When Ag₂O₃Si (space group Cmc2₁) is calculated with r²SCAN, the total magnetic moment per atom is 0.00 μB per atom.
When BiAsS3 (space group P212121) is calculated with r2SCAN+rVV10, the total magnetic moment per atom is 0.00 μB per atom.
We ran r2SCAN+U on Fe₂NiO₆Si (space group P-1) and found that its computed direct band gap is 2.56 eV.
We ran r²SCAN on CsGaGeMn₈Se₄ (space group P4/mmm) and found that its theoretical density is 4.53 g/cc, its energy above the convex hull of competing phases is 43 meV per atom and its cohesive energy of the solid is 3.55 eV atom⁻¹.
We ran r²SCAN on NaO₅TiV (space group P2₁/c) (non-spin-polarized) and found that its theoretical density is 3.23 g/cc and its cohesive energy of the solid is 5.88 eV atom⁻¹.
When Al₅H₆NiO₁₂ (space group Pmc2₁) is calculated with r2SCAN+U (remark: the magnetic order is undecided), the total magnetic moment per atom is 0.04 μB per atom.
When RbNaLaTaO5 (space group P4/nmm) is calculated with r2SCANh, the cell volume per atom is 15.7 Å³ per atom.
We ran r²SCAN on the (1 1 0) facet of MoN₃Na₃ (space group C2/m) and found that its surface energy σ is 0.59 J m⁻².